Calculated properties

According to DFT-PBEsol, a (100) surface slab of WPt2Ni (t_film ≈ 10 Å, surface ∥ parent {110}_tet, Co replacing the outermost Ni) has a magnetic moment of 0.11 μB/atom.
According to optPBE-vdW, Sb_In in rock salt indium monoarsenide (Fm-3m) (sublattice concentration 1/27) (remark: doubtful: it includes the strain energy of another functional's geometry) has a substitution energy of 0.27 eV.
At the DFT-r2SCAN level, Hf_Zr (next to 3 C) in Zr3AlCN (P-3m1) (sublattice concentration 1/18) shows a lattice constant a of 3.288 Å, a lattice constant c of 19.75 Å, a mean distance from the doped site to its 3 nearest neighbours of 2.215 Å and a change in volume per atom of -0.279 %.
At the DFT-r2SCAN level, Hf2VN2 (C2/m) shows a density of 11.61 g/cm³, a mean distance to the nearest neighbour of 2.073 Å, a lattice constant a of 9.919 Å, a lattice constant b of 4.576 Å, a lattice constant c of 6.096 Å and a β of the conventional cell of 115.6 °.
At the DFT-r2SCAN level, the (100) surface of YScSb2 (Pmmn) (8.4 Å film) shows a theoretical band gap of 0.00 eV.
At the PET-OMat-S (machine-learned potential) level, ordered Zn0.5Cd0.5S0.25Te0.75 (Cmm2) shows a bulk modulus of 42 GPa.
According to HISS, Mo_Y in Y3ScO6 (R-3) (sublattice concentration 1/12) has a theoretical widest gap near the Fermi level of 4.286 eV, a theoretical gap between filled and empty levels of 4.286 eV, a net spin moment of the cell of 3 μB and a largest spin moment on one atom of 2.058 μB.
At the DFT-HSE06 level, a neutral H vacancy in KHClI (Pm) (32-atom cell) shows a theoretical widest gap near the Fermi level of 2.914 eV, a theoretical gap between filled and empty levels of 1.885 eV, a net spin moment of the cell of 1 μB and a largest spin moment on one atom of 0.417 μB.
At the DFT-r2SCAN level, MgHfBi(100) surface (P4/nmm) (slab thickness = 10.8 Å) shows a density of states within about 0.2 eV of the Fermi level of 0.431 states/eV per atom.
At the DFT-r2SCAN level, the (100) surface plane of UOSe (uranium oxide selenide) (P4/nmm) (slab thickness = 5.7 Å) shows an ionization potential of 4.42 eV.
According to MS1, SrGa2S4 (strontium gallium sulfide) (I422) has an electron effective mass of 0.45 m_e.
At the DFT-HSE06 level, Vac_Sr^{×} (14-fold site) in Sr5InGa5 (P-6m2) (33-atom supercell, elemental reference states) (remark: doubtful: it includes the strain energy of another functional's geometry) shows a formation energy of 1.13 eV.
At the DFT-HSE06 level, Vac_Ti^{×} (site 3 of 4) in ordered Hf0.125Ti0.875N (Cmmm) (32-atom supercell, elemental reference states) (remark: doubtful: it includes the strain energy of another functional's geometry) shows a formation energy of 2.76 eV.
According to DFT-r2SCAN, ScSbSe(110) surface (P4/nmm) (slab thickness = 13.4 Å) (remark: doubtful) has a surface energy of 0.47 J/m2.
According to DFT (LDA), MgFeAlO4 (Imma) has a largest spin moment on one atom of 3.812 μB.
At the MACE-MPA-0 (machine-learned potential) level, Pd5AgZn4 (P4/mmm) shows an elastic constant C44 of 73.49 GPa, a Poisson's ratio (Hill average) of 0.367, a longitudinal speed of sound in a polycrystal of 4.155 km/s, a transverse speed of sound in a polycrystal of 1.905 km/s and an elastic Debye temperature of 259.8 K.
According to DFT-r2SCAN, Ba_La in LaGe2TaO8 (I-4) (sublattice concentration 1/4) (remark: doubtful) has a net spin moment of the cell of 1 μB and a largest spin moment on one atom of 0.216 μB.
According to rev-vdW-DF2, Ta_Lu in beta-lutetium disilicate (sublattice concentration 1/6) has a net spin moment of the cell of 1.999 μB and a largest spin moment on one atom of 1.327 μB.
According to DFT-PBEsol, the (110) surface of InGa2Sb3 (Cmc21) (8.6 Å film) has an electron affinity of 3.80 eV.
According to DFT-r2SCAN, In2PSb (P21/m) has a volume of 24.3 Å³/atom.
At the HISS level, an ultrathin sheet of In2ZrI6 (R-3) (4-layer-thick film) shows a theoretical band gap of 2.19 eV.
According to GAM, Fe4Co3NiPt4 (Imm2) has a magnetic moment of 1.66 μB/atom.
According to r²SCAN+D3(BJ)-ATM, W_Ta in KLa2TaO6 (R3) (sublattice concentration 1/4) has a substitution energy of 3.62 eV.
At the SCAN level, Nb_Pt^{×} (site 2 of 4) in Zr2NbPt9 (P4/mmm) (24-atom supercell, elemental reference states) (remark: doubtful: it includes the strain energy of another functional's geometry) shows a formation energy of 1.11 eV.